Relaxed structures from a DFT study of the ligand transfer F* + Hacac → acac* + HF, which hands acac to a top Li atom (originally bonded to 5 F) on LiF(100)

They can include metastable forms and reference structures, such as a clean host or a free molecule. Learned potentials proposed many of the starting structures, and made any amorphous part.

A slab (C5F75H8Li75O2), relaxed in r2SCAN+rVV10 with the first 60 atoms held:
165
Lattice="11.5842 0 0 -5.4514 10.2214 0 0 0 27.5" pbc="T T F"
F 0 0 6
F 2.726 0.682 6
F 5.452 1.363 6
F 8.177 2.044 6
F -0.681 2.726 6
F 2.045 3.407 6
F 4.77 4.088 6
F 7.496 4.77 6
F -1.363 5.451 6
F 1.363 6.133 6
F 4.089 6.814 6
F 6.814 7.496 6
F -2.044 8.177 6
F 0.682 8.859 6
F 3.407 9.54 6
Li 7.155 0.34 6.057
Li 9.881 1.022 6.057
Li 1.022 1.703 6.057
Li 3.748 2.385 6.057
Li 6.473 3.066 6.057
Li 9.199 3.748 6.058
Li 0.341 4.429 6.057
Li 3.066 5.111 6.057
Li 5.792 5.792 6.057
Li -3.066 6.473 6.057
Li -0.341 7.155 6.058
Li 2.385 7.836 6.057
Li 5.111 8.518 6.057
Li -3.748 9.199 6.057
Li -1.022 9.881 6.058
Li 0 0 7.998
F 7.155 0.341 8.009
Li 2.725 0.681 7.998
F 9.881 1.022 8.008
Li 5.451 1.363 7.999
F 1.023 1.704 8.008
Li 8.177 2.044 7.998
F 3.748 2.385 8.009
Li -0.682 2.725 7.998
F 6.474 3.067 8.008
Li 2.044 3.407 7.998
F 9.2 3.748 8.008
Li 4.77 4.088 7.998
F 0.341 4.429 8.008
Li 7.495 4.77 7.998
F 3.067 5.111 8.009
Li -1.363 5.451 7.998
F 5.793 5.792 8.008
Li 1.363 6.133 7.998
F -3.066 6.474 8.008
Li 4.088 6.814 7.998
F -0.34 7.155 8.008
Li 6.814 7.495 7.998
F 2.385 7.837 8.009
Li -2.045 8.177 7.998
F 5.111 8.518 8.008
Li 0.681 8.858 7.998
F -3.747 9.199 8.008
Li 3.407 9.54 7.998
F -1.022 9.881 8.008
F 0 0.001 9.995
Li 7.155 0.341 9.992
F 2.725 0.682 9.995
Li 9.882 1.021 9.992
F 5.451 1.363 9.994
Li 1.024 1.705 9.997
F 8.178 2.045 9.993
Li 3.746 2.387 9.996
F -0.681 2.725 9.993
Li 6.472 3.068 9.994
F 2.044 3.406 9.996
Li 9.2 3.748 9.992
F 4.771 4.087 9.994
Li 0.344 4.429 9.994
F 7.498 4.769 9.992
Li 3.068 5.109 10
F -1.363 5.451 9.993
Li 5.791 5.791 9.994
F 1.363 6.132 9.994
Li -3.069 6.474 9.993
F 4.089 6.814 9.994
Li -0.339 7.154 9.993
F 6.815 7.497 9.994
Li 2.385 7.835 9.993
F -2.046 8.178 9.992
Li 5.11 8.516 9.998
F 0.68 8.86 9.991
Li -3.75 9.2 9.993
F 3.408 9.541 9.993
Li -1.024 9.882 9.992
F 7.155 0.342 11.976
Li 2.724 0.685 11.991
F 9.88 1.024 11.979
Li 5.448 1.367 11.987
F 1.021 1.704 11.983
Li 8.176 2.045 11.984
F 3.747 2.381 11.984
Li -0.678 2.726 11.983
F 6.48 3.061 11.979
Li 2.058 3.422 12.004
F 9.202 3.747 11.981
Li 4.76 4.094 11.999
F 0.336 4.427 11.977
Li 7.496 4.768 11.984
F 3.065 5.104 11.984
Li -1.363 5.454 11.983
F 5.802 5.789 11.969
Li 1.384 6.122 11.996
F -3.064 6.473 11.979
Li 4.083 6.803 11.993
F -0.346 7.157 11.971
Li 6.806 7.498 11.993
F 2.378 7.843 11.973
Li -2.05 8.179 11.982
F 5.112 8.525 11.983
Li 0.679 8.859 11.978
F -3.749 9.2 11.982
Li 3.412 9.533 11.989
F -1.024 9.881 11.978
Li 6.131 10.215 11.993
Li 7.143 0.341 13.909
Li 9.888 1.026 13.909
Li 1.025 1.701 13.927
Li 3.751 2.391 13.939
Li 6.474 3.066 13.931
Li 9.198 3.749 13.929
Li 0.341 4.431 13.905
Li 5.796 5.784 13.909
Li -3.071 6.475 13.926
F 4.099 6.822 13.933
Li -0.345 7.167 13.901
Li 2.374 7.833 13.913
Li -3.753 9.197 13.933
Li -1.027 9.883 13.926
F 11.579 0.005 14
F 2.725 0.679 13.997
F 5.454 1.357 13.995
F 8.181 2.038 14.005
F -0.683 2.729 14
F 2.035 3.398 14.006
F 4.794 4.077 13.978
F 7.505 4.768 13.989
F -1.362 5.455 14.006
F 1.339 6.143 13.971
F 6.818 7.49 13.992
F -2.046 8.177 13.991
Li 5.107 8.508 13.981
F 0.674 8.864 13.987
F 3.395 9.547 14
Li 3.102 5.096 14.117
H 1.1 4.171 16.332
O 3.189 5.531 16.26
H 4.116 6.815 16.323
H 8.767 0.031 16.378
H 0.011 5.593 16.408
O 4.267 7.791 16.557
C 2.105 6.019 16.663
C 0.909 5.127 16.817
C 3.085 8.235 16.937
C 1.995 7.402 17.005
H 1.046 7.804 17.33
C 3.048 9.68 17.269
H 2.062 9.986 17.612
H 0.728 4.949 17.881
H 3.791 9.903 18.037

A slab (C5F75H8Li75O2), relaxed in r2SCAN+rVV10 with the first 60 atoms held:
165
Lattice="11.5842 0 0 -5.4514 10.2214 0 0 0 27.5" pbc="T T F"
F 0 0 6
F 2.726 0.682 6
F 5.452 1.363 6
F 8.177 2.044 6
F -0.681 2.726 6
F 2.045 3.407 6
F 4.77 4.088 6
F 7.496 4.77 6
F -1.363 5.451 6
F 1.363 6.133 6
F 4.089 6.814 6
F 6.814 7.496 6
F -2.044 8.177 6
F 0.682 8.859 6
F 3.407 9.54 6
Li 7.155 0.34 6.057
Li 9.881 1.022 6.057
Li 1.022 1.703 6.057
Li 3.748 2.385 6.057
Li 6.473 3.066 6.057
Li 9.199 3.748 6.058
Li 0.341 4.429 6.057
Li 3.066 5.111 6.057
Li 5.792 5.792 6.057
Li -3.066 6.473 6.057
Li -0.341 7.155 6.058
Li 2.385 7.836 6.057
Li 5.111 8.518 6.057
Li -3.748 9.199 6.057
Li -1.022 9.881 6.058
Li 0 0 7.998
F 7.155 0.341 8.009
Li 2.725 0.681 7.998
F 9.881 1.022 8.008
Li 5.451 1.363 7.999
F 1.023 1.704 8.008
Li 8.177 2.044 7.998
F 3.748 2.385 8.009
Li -0.682 2.725 7.998
F 6.474 3.067 8.008
Li 2.044 3.407 7.998
F 9.2 3.748 8.008
Li 4.77 4.088 7.998
F 0.341 4.429 8.008
Li 7.495 4.77 7.998
F 3.067 5.111 8.009
Li -1.363 5.451 7.998
F 5.793 5.792 8.008
Li 1.363 6.133 7.998
F -3.066 6.474 8.008
Li 4.088 6.814 7.998
F -0.34 7.155 8.008
Li 6.814 7.495 7.998
F 2.385 7.837 8.009
Li -2.045 8.177 7.998
F 5.111 8.518 8.008
Li 0.681 8.858 7.998
F -3.747 9.199 8.008
Li 3.407 9.54 7.998
F -1.022 9.881 8.008
Li 7.156 0.34 9.993
F 2.725 0.68 9.992
Li 9.881 1.02 9.992
F 5.452 1.362 9.992
Li 1.022 1.705 9.992
F 8.178 2.045 9.992
Li 3.749 2.387 9.992
F -0.682 2.725 9.991
Li 6.472 3.068 9.993
F 2.045 3.407 9.994
Li 9.199 3.748 9.991
F 4.771 4.089 9.994
Li 0.344 4.431 9.992
F 7.496 4.771 9.994
Li 3.068 5.113 10
F -1.364 5.452 9.991
Li 5.789 5.793 9.997
F 1.365 6.134 9.996
Li -3.068 6.474 9.991
F 4.088 6.814 9.998
Li -0.337 7.154 9.993
F 6.815 7.496 9.994
Li 2.388 7.835 9.999
F -2.045 8.177 9.992
Li 5.108 8.514 9.997
F 0.683 8.858 9.994
Li -3.75 9.198 9.991
F 3.408 9.54 9.996
Li -1.021 9.88 9.991
F -5.452 10.22 9.993
F 7.153 0.343 11.977
Li 2.723 0.684 11.98
F 9.883 1.028 11.977
Li 5.453 1.366 11.983
F 1.019 1.699 11.973
Li 8.178 2.046 11.983
F 3.75 2.377 11.975
Li -0.681 2.725 11.98
F 6.478 3.063 11.975
Li 2.054 3.419 11.992
F 9.201 3.749 11.979
Li 4.762 4.097 11.996
F 0.333 4.425 11.968
Li 7.492 4.771 11.988
F 3.07 5.107 11.989
Li -1.365 5.452 11.977
F 5.796 5.794 11.981
Li 1.387 6.135 12.003
F -3.065 6.475 11.98
Li 4.075 6.805 12.014
F -0.347 7.157 11.974
Li 6.809 7.494 11.991
F 2.385 7.842 11.992
Li -2.046 8.176 11.981
F 5.114 8.519 11.982
Li 0.69 8.852 11.988
F -3.746 9.199 11.98
Li 3.406 9.533 11.993
F -1.024 9.88 11.975
Li 6.13 10.219 11.985
Li 7.163 0.349 13.918
Li 9.879 1.022 13.925
Li 1.024 1.698 13.908
Li 3.755 2.392 13.921
Li 6.472 3.069 13.925
Li 9.195 3.752 13.923
Li 0.34 4.44 13.887
Li 5.788 5.787 13.936
Li -3.069 6.474 13.927
Li -0.345 7.141 13.904
Li 5.108 8.521 13.934
Li -3.749 9.195 13.924
Li -1.033 9.888 13.901
F 0.004 0.004 13.994
F 2.727 0.679 13.998
F 5.452 1.354 13.999
F 8.177 2.051 13.993
F -0.681 2.73 14.011
F 2.028 3.383 13.969
F 4.791 4.07 13.966
F 7.5 4.773 13.994
F -1.367 5.448 13.994
F 1.336 6.13 13.959
F 4.105 6.821 14.006
F 6.821 7.5 13.995
Li 2.391 7.858 14.013
F -2.04 8.177 14.002
F 0.666 8.868 13.998
F 3.412 9.561 13.977
Li 3.088 5.076 14.078
O 2.925 5.137 16.226
H 2.904 6.665 16.15
O 2.445 7.571 16.293
H 0.245 8.991 16.277
H 0.502 3.275 16.437
H 2.185 2.811 16.766
C 1.822 4.914 16.785
C 1.305 7.283 16.893
C 1.39 3.501 17.037
C 0.961 5.984 17.171
C 0.462 8.461 17.208
H 0.019 5.773 17.656
H -0.465 8.174 17.697
H 1.019 9.15 17.847
H 1.11 3.367 18.084

A slab (C5F75H8Li75O2), relaxed in r2SCAN+rVV10 with the first 60 atoms held:
165
Lattice="11.5842 0 0 -5.4514 10.2214 0 0 0 27.5" pbc="T T F"
F 0 0 6
F 2.726 0.682 6
F 5.452 1.363 6
F 8.177 2.044 6
F -0.681 2.726 6
F 2.045 3.407 6
F 4.77 4.088 6
F 7.496 4.77 6
F -1.363 5.451 6
F 1.363 6.133 6
F 4.089 6.814 6
F 6.814 7.496 6
F -2.044 8.177 6
F 0.682 8.859 6
F 3.407 9.54 6
Li 7.155 0.34 6.057
Li 9.881 1.022 6.057
Li 1.022 1.703 6.057
Li 3.748 2.385 6.057
Li 6.473 3.066 6.057
Li 9.199 3.748 6.058
Li 0.341 4.429 6.057
Li 3.066 5.111 6.057
Li 5.792 5.792 6.057
Li -3.066 6.473 6.057
Li -0.341 7.155 6.058
Li 2.385 7.836 6.057
Li 5.111 8.518 6.057
Li -3.748 9.199 6.057
Li -1.022 9.881 6.058
Li 0 0 7.998
F 7.155 0.341 8.009
Li 2.725 0.681 7.998
F 9.881 1.022 8.008
Li 5.451 1.363 7.999
F 1.023 1.704 8.008
Li 8.177 2.044 7.998
F 3.748 2.385 8.009
Li -0.682 2.725 7.998
F 6.474 3.067 8.008
Li 2.044 3.407 7.998
F 9.2 3.748 8.008
Li 4.77 4.088 7.998
F 0.341 4.429 8.008
Li 7.495 4.77 7.998
F 3.067 5.111 8.009
Li -1.363 5.451 7.998
F 5.793 5.792 8.008
Li 1.363 6.133 7.998
F -3.066 6.474 8.008
Li 4.088 6.814 7.998
F -0.34 7.155 8.008
Li 6.814 7.495 7.998
F 2.385 7.837 8.009
Li -2.045 8.177 7.998
F 5.111 8.518 8.008
Li 0.681 8.858 7.998
F -3.747 9.199 8.008
Li 3.407 9.54 7.998
F -1.022 9.881 8.008
F 0.001 0.001 9.992
Li 7.155 0.341 9.991
F 2.726 0.682 9.994
Li 9.881 1.022 9.99
F 5.451 1.363 9.995
Li 1.025 1.707 9.994
F 8.178 2.045 9.993
Li 3.748 2.388 9.999
F -0.682 2.726 9.993
Li 6.47 3.069 9.996
F 2.046 3.407 9.997
Li 9.198 3.748 9.99
F 4.769 4.088 9.998
Li 0.345 4.429 9.994
F 7.496 4.77 9.993
Li 3.068 5.109 10.002
F -1.363 5.451 9.992
Li 5.789 5.789 9.996
F 1.364 6.133 9.995
Li -3.068 6.473 9.99
F 4.089 6.814 9.995
Li -0.338 7.153 9.991
F 6.815 7.496 9.992
Li 2.387 7.834 9.992
F -2.045 8.177 9.991
Li 5.11 8.516 9.992
F 0.681 8.858 9.992
Li -3.748 9.201 9.99
F 3.408 9.54 9.992
Li -1.022 9.882 9.991
Li -0.001 0.001 11.981
F 7.159 0.338 11.973
Li 2.73 0.69 11.988
F 9.882 1.023 11.977
Li 5.45 1.368 11.99
F 1.019 1.699 11.976
Li 8.175 2.045 11.984
F 3.749 2.379 11.992
Li -0.682 2.727 11.981
F 6.478 3.067 11.978
Li 2.065 3.418 12.011
F 9.2 3.749 11.977
Li 4.754 4.09 12.015
F 0.336 4.43 11.975
Li 7.49 4.769 11.987
F 3.066 5.114 11.993
Li -1.364 5.451 11.982
F 5.797 5.794 11.979
Li 1.377 6.125 11.996
F -3.065 6.475 11.978
Li 4.084 6.803 11.997
F -0.345 7.156 11.973
Li 6.809 7.492 11.981
F 2.383 7.84 11.977
Li -2.045 8.178 11.978
F 5.114 8.525 11.975
Li 0.685 8.858 11.981
F -3.748 9.199 11.974
Li 3.408 9.539 11.983
F -1.023 9.875 11.976
Li 7.157 0.341 13.92
Li 9.877 1.024 13.921
Li 1.012 1.713 13.909
Li 6.475 3.062 13.928
Li 9.197 3.75 13.924
Li 0.339 4.422 13.906
Li 5.787 5.796 13.932
Li -3.072 6.471 13.921
Li -0.349 7.159 13.902
Li 2.395 7.839 13.923
Li 5.108 8.518 13.922
Li -3.755 9.187 13.901
Li -1.009 9.878 13.915
F 0.002 0.003 14.001
F 2.718 0.662 14.003
F 5.468 1.343 13.966
F 8.18 2.046 13.992
Li 3.768 2.363 14.004
F -0.689 2.726 13.991
F 2.021 3.394 13.977
F 4.794 4.089 13.995
F 7.504 4.774 13.993
F -1.362 5.452 13.998
F 1.339 6.145 13.991
F 4.1 6.841 13.967
F 6.82 7.5 13.991
F -2.045 8.178 13.998
F 0.682 8.852 13.997
F 3.407 9.548 13.991
Li 3.076 5.147 14.09
H 3.753 3.651 16.121
O 3.078 4.985 16.244
H 2.511 0.338 16.308
O 3.79 2.627 16.258
H 0.864 6.328 16.344
C 2.697 2.337 16.931
C 2.045 4.67 16.893
C 2.528 0.898 17.246
C 1.072 5.75 17.246
C 1.804 3.323 17.282
H 0.148 5.363 17.671
H 3.391 0.544 17.814
H 1.616 0.712 17.808
H 0.912 3.065 17.832
H 1.543 6.428 17.961

A slab (C5F74H7Li75O2), relaxed in r2SCAN+rVV10 with the first 60 atoms held:
163
Lattice="11.5842 0 0 -5.4514 10.2214 0 0 0 27.5" pbc="T T F"
F 0 0 6
F 2.726 0.682 6
F 5.452 1.363 6
F 8.177 2.044 6
F -0.681 2.726 6
F 2.045 3.407 6
F 4.77 4.088 6
F 7.496 4.77 6
F -1.363 5.451 6
F 1.363 6.133 6
F 4.089 6.814 6
F 6.814 7.496 6
F -2.044 8.177 6
F 0.682 8.859 6
F 3.407 9.54 6
Li 7.155 0.34 6.057
Li 9.881 1.022 6.057
Li 1.022 1.703 6.057
Li 3.748 2.385 6.057
Li 6.473 3.066 6.057
Li 9.199 3.748 6.058
Li 0.341 4.429 6.057
Li 3.066 5.111 6.057
Li 5.792 5.792 6.057
Li -3.066 6.473 6.057
Li -0.341 7.155 6.058
Li 2.385 7.836 6.057
Li 5.111 8.518 6.057
Li -3.748 9.199 6.057
Li -1.022 9.881 6.058
Li 0 0 7.998
F 7.155 0.341 8.009
Li 2.725 0.681 7.998
F 9.881 1.022 8.008
Li 5.451 1.363 7.999
F 1.023 1.704 8.008
Li 8.177 2.044 7.998
F 3.748 2.385 8.009
Li -0.682 2.725 7.998
F 6.474 3.067 8.008
Li 2.044 3.407 7.998
F 9.2 3.748 8.008
Li 4.77 4.088 7.998
F 0.341 4.429 8.008
Li 7.495 4.77 7.998
F 3.067 5.111 8.009
Li -1.363 5.451 7.998
F 5.793 5.792 8.008
Li 1.363 6.133 7.998
F -3.066 6.474 8.008
Li 4.088 6.814 7.998
F -0.34 7.155 8.008
Li 6.814 7.495 7.998
F 2.385 7.837 8.009
Li -2.045 8.177 7.998
F 5.111 8.518 8.008
Li 0.681 8.858 7.998
F -3.747 9.199 8.008
Li 3.407 9.54 7.998
F -1.022 9.881 8.008
F 11.575 0.002 9.997
Li 7.147 0.346 9.986
F 2.726 0.684 9.991
Li 9.892 1.03 9.987
F 5.459 1.359 9.998
Li 1.02 1.698 10.002
F 8.181 2.035 10.002
Li 3.744 2.389 9.995
F -0.687 2.717 10.002
Li 6.474 3.072 9.996
F 2.04 3.408 9.993
Li 9.199 3.75 9.997
F 4.768 4.088 9.991
Li 0.342 4.428 9.998
F 7.496 4.766 9.989
Li 3.069 5.114 10.002
F -1.356 5.447 9.988
Li 5.788 5.793 9.999
F 1.367 6.14 10.001
Li -3.067 6.473 9.994
F 4.082 6.821 9.996
Li -0.341 7.154 9.996
F 6.811 7.498 9.992
Li 2.383 7.823 9.987
F -2.04 8.179 9.989
Li 5.123 8.51 9.991
F 0.692 8.861 10
Li -3.751 9.203 9.997
F 3.403 9.543 9.968
Li -1.024 9.878 9.995
Li 3.431 9.524 11.841
F 7.195 0.319 12.017
Li 2.714 0.681 11.986
F 9.856 0.984 12.036
Li 5.441 1.371 11.983
F 1.012 1.705 11.983
Li 8.185 2.047 12.002
F 3.743 2.387 11.973
Li -0.68 2.719 12.002
F 6.474 3.061 11.972
Li 2.041 3.408 11.992
F 9.205 3.74 11.976
Li 4.767 4.104 11.993
F 0.34 4.428 11.982
Li 7.491 4.784 11.988
F 3.057 5.113 11.977
Li -1.36 5.45 11.983
F 5.787 5.787 11.969
Li 1.368 6.132 12.001
F -3.048 6.464 11.953
Li 4.107 6.84 12.031
F -0.331 7.154 11.975
Li 6.79 7.509 11.99
F 2.402 7.876 12.027
Li -2.054 8.173 11.982
F 5.073 8.541 11.981
Li 0.686 8.852 12.002
F -3.745 9.209 11.966
F -1.015 9.884 11.97
Li 6.115 10.19 12.037
Li 7.099 0.385 13.941
Li 1.036 1.695 13.938
Li 3.744 2.388 13.926
Li 6.463 3.1 13.911
Li 9.195 3.77 13.924
Li 0.34 4.428 13.938
Li 3.078 5.1 13.938
Li -3.072 6.478 13.914
Li -0.358 7.149 13.925
F 6.871 7.475 13.879
Li -3.763 9.18 13.94
Li -1.051 9.875 13.906
F 0.003 0.016 13.999
F 2.729 0.68 13.983
Li 9.931 1.067 14.023
F 5.441 1.369 13.97
F 8.179 2.061 13.979
F -0.68 2.736 14.009
F 2.045 3.404 13.991
F 4.771 4.084 13.989
F 7.498 4.766 13.981
F -1.366 5.453 13.982
Li 5.798 5.832 13.972
F 1.348 6.124 14.006
F 4.058 6.792 13.967
Li 2.367 7.759 14.015
F -2.033 8.181 13.977
F 0.677 8.853 13.982
Li 5.203 8.455 14.346
O 3.369 9.563 14.857
H 0.953 10.067 16
H 7.445 1.274 16.061
O 5.54 7.97 16.148
C 3.047 9.632 16.119
C 7.303 0.267 16.46
C 4.839 8.176 17.151
C 3.671 8.992 17.177
H 7.136 0.335 17.532
H 3.217 9.143 18.147
H 4.912 6.46 18.402
C 5.244 7.501 18.443
H 6.331 7.492 18.523
H 4.804 7.964 19.324
